compound; space group; case; functional; V/N [Å³/atom]
Ca4SbBr5; C2/m; +1.5% uniaxial strain along [010]; HSE06; 34.5
Ni2Cu2InSn; #187; -; r2SCAN; 14.2